HSE run on AgGaSeTe (space group Cc), under 1.5 GPa finished: volume = 27.1 A^3/atom
Stillinger-Weber (force field) run on Hg3SSe2 (space group P3m1), under 8 GPa finished: volume = 24.1 A^3/atom
r²SCAN run on Hf3TaO (space group Pm-3m) finished: volume = 17.5 A^3/atom
PBEsol+D3(BJ) run on K3Au3P2 (space group R-3m) finished: volume = 24.1 A^3/atom
r2SCAN+D3(BJ) run on V4WRu (space group Cmmm), under biaxial strain of -3% in the (001) plane finished: volume = 12.9 A^3/atom
LAK run on VSn (space group P6/mmm) finished: volume = 20.6 A^3/atom
r²SCAN run on CrWCu2Al2 (space group P4mm) finished: volume = 13.2 A^3/atom
GGA-PBEsol run on Y2Cu2GeSn (space group P-6m2) finished: volume = 19.8 A^3/atom
r²SCAN run on AgCuCdGeS4 (space group I-4) finished: volume = 21.3 A^3/atom
r²SCAN run on Mg3Cu2Zn (space group Cmmm) finished: volume = 15.8 A^3/atom
SG4 run on BeCdSn2Bi4 (space group I-4) finished: volume = 33.6 A^3/atom
r²SCAN run on Au4Li (space group I4/mmm) finished: volume = 16.6 A^3/atom